Calculations on a neutral beryllium-site vacancy (VBe) in Tc₂MnBe₁₆ (R3m, no. 160) (site 3a at 0 0 0.78, Be-rich) with r2SCAN yield a formation energy E_f of 0.73 eV.